W3MoTe2Se4S2 (space group P3m1) by r2SCAN+rVV10 -> atomic volume 21.1 Å³ per atom
V2AuAl (space group I4/mmm) by r2SCAN -> atomic volume 14.9 Å³ per atom
Ti3CBi (space group Cmcm) by r2SCAN -> atomic volume 16.2 Å³ per atom
RbKHfTe3 (space group P21/m) by r2SCAN+rVV10 -> atomic volume 35.6 Å³ per atom
La3Ti2TaO11 (space group Pmc21) by r2SCAN -> atomic volume 13.1 Å³ per atom
LiCe(BH4)3Cl (space group I-43m) by r2SCAN -> atomic volume 11.2 Å³ per atom
Y4RhAg (space group F-43m) by r2SCAN -> atomic volume 25.6 Å³ per atom
Fe4CoPt3 (space group I4/mmm) by r2SCAN -> atomic volume 13.4 Å³ per atom